Simulation summary

PBEsol on HSE06 geometries run on cubic boron nitride, point defect Mn_{B}, charge +1, spin 1/2, about D2d symmetry, nucleus: B with 4 N at 1.55 to 1.57 Å, 4.44 Å from the atom with the most spin, mean of 4 alike (remark: not a gapped ground state in this method) finished: a_iso(¹¹B) = 0.28 MHz, ¹¹B anisotropic hyperfine constant b (A∥ = a + 2b) = 0.28 MHz, e²qQ/h for ¹¹B = -0.16 MHz, atomic spin population (Voronoi partitioning) = 0.000 electrons